r2SCAN predicts that Ni₂PtGa₃ (P6/mmm) has a net magnetic moment μ of 0.00 μB per atom.
r2SCAN+rVV10 predicts that Rb₄Ta₅W₁₀N₂₀ (Pmm2) has a shear modulus of elasticity of 95 GPa and an elastic modulus of 250 GPa.
r2SCAN predicts that Sc2TeSe (R-3m) has a volume per atom of 22.9 A^3/atom.
r2SCAN gives La₆Mg₂₀In₃ (R-3m) a ρ_calc of 3.64 g cm⁻³ and a cohesive energy of the solid of 2.45 eV/atom.
r2SCAN gives AlSi₂S (P-3m1) a net magnetic moment μ of 0.00 μB per atom.
r2SCAN predicts that the Al₂₃VTe₁₄S₂₂ (0 1 0) surface (P1) (remark: on the second side of (010), N next to Al, H to Te) has a r2SCAN NH₃* dissociation barrier of 1.35 eV, an energy of the NH₃ dissociation transition state with the r2SCAN functional of -0.58 eV and a final-state energy for NH₃ dissociation onto adjacent sites (r2SCAN) of -0.98 eV.
r2SCAN gives Ni₁₀Zn₈PbTe₂ (I4/mmm) a volume per atom of 14.1 A^3/atom.
derived from a search for surface states (r2SCAN+rVV10) gives Ra₄In₇AlTe₁₆ (Pm) (remark: may differ on a face or cut of like energy) a fraction of the bulk semilocal band gap retained at the surface of 98 %.